DFT results

At the derived from r2SCAN and from AFQMC on cohesion (with the RPA's size correction) level, Mg3WN4 [Pmn21] shows a volume-normalised AFQMC cohesive energy of 0.4 eV/Å³.
According to derived from r2SCAN and from AFQMC on cohesion (with the RPA's size correction), chalcopyrite-type LiPN2 has a volume-normalised AFQMC cohesive energy of 0.5 eV/Å³.
According to derived from r2SCAN and from AFQMC on cohesion (with the RPA's size correction), BeMoN2 [P63mc] has a volume-normalised AFQMC cohesive energy of 0.667 eV/Å³.
At the derived from r2SCAN and from AFQMC on cohesion (with the RPA's size correction) level, orthorhombic perovskite barium lead oxide shows a volume-normalised AFQMC cohesive energy of 0.298 eV/Å³.
At the derived from r2SCAN and from AFQMC on cohesion (with the RPA's size correction) level, 3C-SiC [F-43m] shows a volume-normalised AFQMC cohesive energy of 0.626 eV/Å³.